Calculated properties

1. baddeleyite-type hafnia, aluminum-scandium pair (Al_Hf–Sc_Hf), charge -1, spin 1/2, about C1 symmetry, nucleus: Hf with 7 O at 2.03 to 2.29 Å, 2.12 Å from the atom with the most spin: r2SCAN on HSE06 geometries (remark: this charge is never the stable one; the isotropic part lacks core polarization) isotropic ¹⁷⁷Hf hyperfine coupling a -20.9 MHz, axial ¹⁷⁷Hf hyperfine coupling b (A∥ = a + 2b) 0.75 MHz